First-principles data

Formula & Symmetry & Theory & Average distance from Be to its 4 nearest neighbors [angstrom] & Average distance from Zn to its 4 nearest neighbors [angstrom] \\
\hline
BeZnCd4S6 & Cm & DFT (r2SCAN) & 2.138 & 2.330 \\
BeZnHg4TeSe5 & Cm & DFT (r2SCAN) & 2.317 & 2.484 \\